Calculated properties

crystal & space group & theory & formation energy [eV per atom] \\
\hline
TaNb$_2$O$_4$(PO$_4$)$_2$F & P2$_1$/c & r²SCAN+rVV10 & -2.8 \\